Calculated properties

orthorhombic intermetallic FeNi$_{7}$ in Cmmm, No. 65, -2.4% uniaxial strain along [001] by PET-OMat-S (machine-learned potential) → elastic strain energy 5.569 meV atom⁻¹, uniaxial stress (tension positive) -7.112 GPa
tetragonal Sr$_{3}$Ti$_{2}$SnO$_{9}$ (strontium titanium tin oxide) in P4/mmm, No. 123, -0.8% uniaxial strain along [001] by MACE-MPA-0 (machine-learned potential) → elastic strain energy 0.681 meV atom⁻¹, uniaxial stress (tension positive) -2.164 GPa
monoclinic TiPt$_{2}$CoSi$_{4}$ (titanium platinum cobalt silicide) in Pm, No. 6, -0.75% uniaxial strain along [010] by MACE-MPA-0 (machine-learned potential) → elastic strain energy 0.193 meV atom⁻¹, uniaxial stress (tension positive) -0.578 GPa
tetragonal Sc$_{2}$InN$_{3}$ (scandium indium nitride) in I4/mmm, No. 139, -2.25% uniaxial strain along [001], other dimensions held by SevenNet-0 (machine-learned potential) → elastic strain energy 6.671 meV atom⁻¹, uniaxial stress (tension positive) -8.251 GPa
monoclinic In$_{2}$GaAlAs$_{4}$ (indium gallium aluminum arsenide) in Cm, No. 8, +4.5% shear strain between [100] and [010] by PBE → elastic strain energy 4.097 meV atom⁻¹, shearing stress 1.104 GPa
tetragonal Hf$_{2}$N (hafnium nitride) in P4$_{2}$/mnm, No. 136, +2.4% biaxial strain in the (110) plane, other dimensions held by PET-OMat-S (machine-learned potential) → elastic strain energy 23.26 meV atom⁻¹, avg. in-plane stress (+ = tension) 9.426 GPa
LiInTe2 in P3m1, +2.25% biaxial strain in the (0001) plane, other dimensions held by PBEsol → elastic strain energy 6.814 meV atom⁻¹, avg. in-plane stress (+ = tension) 1.450 GPa
monoclinic ZrHfSiO$_{6}$ in P2, No. 3, +1.5% uniaxial strain along [010] by CHGNet 0.3.0+D3(BJ) (machine-learned potential) → elastic strain energy 0.483 meV atom⁻¹, uniaxial stress (tension positive) 0.465 GPa
orthorhombic W$_{2}$MoSi$_{6}$ (tungsten molybdenum silicide) in C222, No. 21, +1.2% biaxial strain in the (100) plane by PBEsol → elastic strain energy 6.137 meV atom⁻¹, avg. in-plane stress (+ = tension) 6.029 GPa
monoclinic CuInW$_{2}$O$_{8}$ (copper indium tungsten oxide) in C2/c, No. 15, +1% biaxial strain in the (001) plane by AM05 → elastic strain energy 1.305 meV atom⁻¹, avg. in-plane stress (+ = tension) 1.696 GPa
10H-ZnS in P6$_{3}$mc, No. 186, -0.8% biaxial strain in the (10-10) plane by Stillinger-Weber (force field) → elastic strain energy 0.799 meV atom⁻¹, avg. in-plane stress (+ = tension) -0.843 GPa
monoclinic HfZrN$_{2}$ (hafnium zirconium nitride) in C2/m, No. 12, +3.6% shear strain between [100] and [010] by PET-OMat-S (machine-learned potential) → elastic strain energy 5.873 meV atom⁻¹, shearing stress 4.399 GPa
orthorhombic In$_{4}$TeSe$_{2}$S in Fmm2, No. 42, -1.5% biaxial strain in the (001) plane by LDA → elastic strain energy 2.863 meV atom⁻¹, avg. in-plane stress (+ = tension) -1.178 GPa
hexagonal BAs in P6$_{3}$/mmc, No. 194, +4.5% uniaxial strain along [11-20], other dimensions held by rev-vdW-DF2 → elastic strain energy 35.34 meV atom⁻¹, uniaxial stress (tension positive) 13.10 GPa
rhombohedral PbZnS$_{2}$ (lead zinc sulfide) in R$\bar{3}$m, No. 166, -1.5% biaxial strain in the (0001) plane by rev-vdW-DF2 → elastic strain energy 3.183 meV atom⁻¹, avg. in-plane stress (+ = tension) -1.307 GPa
alpha-CaAlF$_{5}$, +4.5% shear strain between [001] and [010] by PBE → elastic strain energy 4.640 meV atom⁻¹, shearing stress 2.417 GPa